First-principles data

amorphous InGaZnO4 of low density (5.53 g/cm³), O atom (neighbours Ga at 2.10 Å (which has 4 O), In at 2.13 Å (5 O), In at 2.13 Å (6 O), In at 2.19 Å (6 O); 3.84 Å from the defect) at interstitial H (charge -1; as H on metal; nearest metals Ga at 1.7 Å, Zn at 1.8 Å, Zn at 2.1 Å, Zn at 3.3 Å and Ga at 3.7 Å) by LAK ΔSCF on r2SCAN geometries (remark: not checked against measurements; a learned potential made the glass; usually not the lowest form at this charge; includes a lasting rearrangement of the glass; without the cell's charged background, about 0.2 eV higher per unit of positive charge) → O 1s chemical shift in binding energy, referenced to the average of all O sites in the defect-free film -0.19 eV
alpha-quartz SiO2 (P3221), As on Si's site next to a vacancy of O, charge -1, atom: O with 1 Si at 1.61 Å and 1 As at 1.83 Å, 1.8 Å from the defect by r2SCAN ΔSCF (remark: such values missed their lab check) → O 1s XPS chemical shift relative to the defect-free host -1.99 eV, initial-state term of ΔE$_{B}$(O 1s) (defective minus perfect crystal) -1.23 eV, final-state contribution to the O 1s core-level shift relative to the perfect crystal -0.76 eV
amorphous oxide with a metal composition of In:Ga:Zn = 2:1:1, random atom, in the absence of defects by r2SCAN ΔSCF (remark: not checked against measurements; a learned potential made the glass) → average O 1s binding energy shift of the 6 O atoms coordinated by 3 In, with respect to the O average in the defect-free film -0.40 eV, relative O 1s binding energy (O mean in the defect-free film set to zero), mean across the 5 sites with 3 In + 1 Ga coordination 0.23 eV, relative O 1s binding energy (O mean in the defect-free film set to zero), mean across the 7 sites with 3 In + 1 Zn coordination 0.02 eV, average O 1s binding energy shift of the 6 O atoms coordinated by 4 In, with respect to the O average in the defect-free film -0.21 eV, relative O 1s binding energy (O mean in the defect-free film set to zero), mean across the 6 sites with 1 In + 2 Ga coordination 0.28 eV, average O 1s chemical shift for oxygen bonded to 1 In, 1 Ga and 1 Zn (4 sites, relative to the mean oxygen binding energy in the defect-free film) -0.03 eV
amorphous oxide with a metal composition of In:Ga:Zn = 1:4:1, O atom (of a hydroxyl; neighbours Ga at 2.01 Å (which has 5 O), Ga at 2.11 Å (6 O), In at 2.25 Å (5 O); H at 0.991 Å; 0.99 Å from the defect) at an O vacancy holding two H (charge +2; as one H on metal and a hydroxyl; the missing O was bonded to 3 Ga; nearest metals Ga at 1.8 Å, Ga at 2.4 Å, Ga at 2.8 Å, Ga at 2.9 Å and Ga at 3.1 Å) by HSE06 ΔSCF on r2SCAN geometries (remark: a learned potential made the glass; without the cell's charged background, about 0.2 eV higher per unit of positive charge) → O 1s chemical shift in binding energy, referenced to the average of all O sites in the defect-free film 1.37 eV
amorphous Al2O3 on amorphous InGaZn4O7, O atom (bonded to 1 H at 0.97 Å and 2 Al at 1.83 to 1.91 Å; bonded to the added H; 2.6 Å into the amorphous Al2O3 from the interface) at an O vacancy with added 2 H (charge +2; 1.2 Å into the amorphous Al2O3 from the interface) in a stack by r2SCAN ΔSCF on HSE06 geometries (remark: atoms' shifts narrowly missed their lab check; one small model of the interface; includes a wider rearrangement of the stack; includes this model's interface dipole) → O 1s chemical shift from the average binding energy in the bulk-like region of the amorphous InGaZn$_{4}$O$_{7}$ in the absence of the defect 2.55 eV
SiO$_{2}$/4H-SiC stack with (0001) and (000-1) interfaces, O atom (bonded to 2 Si at 1.59 to 1.63 Å with an angle of 127°; 1.6 Å from the defect's centre; 2.8 Å into the amorphous SiO2 from the interface at the Si face (0001) of 4H-SiC) at a Si dangling bond (backed by three O) (charge +1; 4.3 Å into the amorphous SiO2 from the interface at the Si face (0001) of 4H-SiC) in a stack by PBEsol ΔSCF on HSE06 geometries (remark: atoms' shifts narrowly missed their lab check; one small model of the interface) → change in the same atom's O 1s binding energy on introducing the defect 1.49 eV, initial-state part of the defect-induced O 1s BE shift (same atom, with vs. without the defect) 1.41 eV, final-state component of the O 1s CLS vs. the same atom in the defect-free cell 0.08 eV
bare Ir(111) slab, O atom (bonded to C; O-C 1.14 Å; one of 3 alike) of intact adsorbed Mo(CO)6, 0.98 nm⁻² coverage by RPBE ΔSCF on r2SCAN+rVV10 geometries (remark: not checked against measurements; at best metastable, as a reacted form is lower; a charge-transfer final state, so the main line may lie higher) → chemical shift ΔE$_{b}$ of the O 1s photoelectron line against C-bonded O in Mo hexacarbonyl vapour, on adding the substrate's work function before adsorption -2.07 eV
amorphous Al$_{2}$O$_{3}$ on an amorphous SiO$_{2}$ substrate, O atom (bonded to 1 Si at 1.60 Å and 1 Al at 1.71 Å with an angle of 119°; 3.6 Å from the defect's centre; 1.1 Å into the amorphous SiO2 from the interface) at interstitial H (charge -1; 1.5 Å into the amorphous Al2O3 from the interface) in a stack by r2SCAN ΔSCF on HSE06 geometries (remark: atoms' shifts narrowly missed their lab check; one small model of the interface) → change in the same atom's O 1s binding energy on introducing the defect -0.61 eV